Simulation summary

Pb3ZrTi2O9 in Pmm2, Tl_Pb, site 2g at 0 0.33 0.0, in the growth that favours it most by r²SCAN with HSE06 band edges -> defect formation energy ΔHD,q (q = +1, EF = EV) 0.23 eV, defect formation energy ΔHD,q (q = -1, EF = EV) 1.64 eV
C17H17ClN2O3 in P-1, F_O, site 2i at 0.21 0.91 0.35, in equilibrium with the phases into which the crystal would decompose by r²SCAN+rVV10 with HSE06 band edges -> defect formation energy ΔHD,q (q = +1, EF = EV) 1.37 eV, defect formation energy ΔHD,q (q = 0, EF = EV) 2.38 eV, defect formation energy ΔHD,q (q = -1, EF = EV) 4.44 eV